First-principles data

* trigonal Ge₅Sn₃ in P3m1, no. 156: PET-OMat-S (machine-learned potential) volume 29 Å³/atom
* orthorhombic AlAsGaN in Pmm2, no. 25: PET-OMat-S (machine-learned potential) volume 17 Å³/atom